With vdW-DF-cx, we obtain for the D022 NbAl$_{3}$(1 0 0) surface (d$_{slab}$ = 9.6 Å) (remark: doubtful: it includes the strain energy of another functional's geometry) a γ$_{surf}$ of 2.4 J m-2. Calculations on the (101) surface of Ti3InAl2 [P4/mmm] (8.4 Å film) with r²SCAN+D3(BJ)-ATM yield a γ$_{surf}$ of 2.1 J m-2. Calculations on the monoclinic BaTiO$_{3}$(0 0 1) surface [C2/c] (d$_{slab}$ = 8.9 Å) with r²SCAN+D3(BJ)-ATM yield a γ$_{surf}$ of 0.8 J m-2. Calculations on the tetragonal Mg$_{3}$RhCu$_{2}$(1 1 0) surface [P4/mmm] (d$_{slab}$ = 6.6 Å) with rev-vdW-DF2 (remark: doubtful: it includes the strain energy of another functional's geometry) yield a γ$_{surf}$ of 1.3 J m-2. Calculations on the tetragonal Mg$_{3}$Y$_{2}$(1 1 0) surface [P4/mmm] (d$_{slab}$ = 7.9 Å) with PET-MAD-S 1.6 (machine-learned potential) yield a γ$_{surf}$ of 0.9 J m-2. With HSEsol, we obtain for the hexagonal La$_{2}$AuZnSi$_{2}$(11$\bar{2}$0) surface [P$\bar{6}$m2] (d$_{slab}$ = 8.5 Å) (remark: doubtful: it includes the strain energy of another functional's geometry) a γ$_{surf}$ of 1.4 J m-2. Calculations on the (010) surface of ScZr2Au6 [C2/m] (23.0 Å film) with r2SCAN meta-GGA yield a γ$_{surf}$ of 1.0 J m-2. With r²SCAN+SOC, we obtain for the (110) surface of TaWMo2 [P4/mmm] (4.5 Å film) (remark: doubtful: it includes the strain energy of another functional's geometry) a γ$_{surf}$ of 3.1 J m-2.